Calculated properties

RbHg2AlTe4 [I222] | r²SCAN | theoretical band gap 1.43 eV
MgCd3STe3 [R3m, #160], (11-20)-oriented surface, 4.5 Å film | HISS | theoretical band gap 3.36 eV